Computed values

| Crystal | Space group | Method | avg. distance from C to its 3 NNs [Å] |
|---|---|---|---|
| Hf₂B₃C | Imm2, #44 | DFT-r2SCAN | 1.732 |